Simulation summary

r2SCAN+U fit to orders, mean field predicts that hexagonal KVF3 (potassium vanadium trifluoride) in P63/mmc (transition: Néel) has a mean-field Néel temperature T_N from energy mapping of 502 K.

r2SCANh gives trigonal MoNaRbO4 in P3 a theoretical energy gap of 5.88 eV.

GGA-PBE predicts that cubic PtMg in P213 has a crystal density of 11.04 g/cm3, an energy relative to competing phases of 148 meV/atom, a cohesive energy of 4.22 eV atom⁻¹ and a DOS(E_F) of 0.42 per eV per atom.

r2SCAN meta-GGA gives triclinic Mn5F12 in P-1 a ΔH_f of -2.86 eV atom⁻¹.

r2SCAN+rVV10 gives rhombohedral Ni2NaKF6 in R32 a V/N of 12.1 Å³ per atom.

GGA-PBE gives ScReGa in P4/nmm a ΔH_f of -0.27 eV atom⁻¹.

r2SCAN meta-GGA predicts that monoclinic YB3O6 (yttrium metaborate) in Cc has a ΔH_f of -2.87 eV atom⁻¹.

r2SCAN meta-GGA gives tetragonal MnNaP in P4/nmm a V/N of 18.7 Å³ per atom.

r2SCAN+rVV10 gives hexagonal RhTeCl in P63mc a ΔH_f of -0.70 eV atom⁻¹.

r2SCAN+rVV10 gives monoclinic Sn2Cs2Se2S3 in C2/c a V/N of 31.2 Å³ per atom.

r2SCAN+D4 gives LiOH in R3m a net magnetic moment μ of 0.00 Bohr magnetons per atom.

r2SCAN meta-GGA predicts that orthorhombic BiLiSCl2 in Cmcm has a V/N of 22.3 Å³ per atom.

r2SCAN meta-GGA predicts that monoclinic Mn5CuNa4O10 in C2/m has a V/N of 10.8 Å³ per atom.

HSE06 hybrid DFT gives rhombohedral CsAsF6 (caesium hexafluoroarsenate) in R-3 a theoretical energy gap of 8.41 eV.

r2SCAN meta-GGA gives Hf2Ru2Rh4B in I4/mmm a crystal density of 12.80 g/cm3, a cohesive energy of 6.68 eV atom⁻¹ and a DOS(E_F) of 0.48 per eV per atom.

r2SCAN meta-GGA predicts that monoclinic ReLa2O5 in C2/m has a crystal density of 7.46 g/cm3, an energy relative to competing phases of 15 meV/atom and a cohesive energy of 6.75 eV atom⁻¹.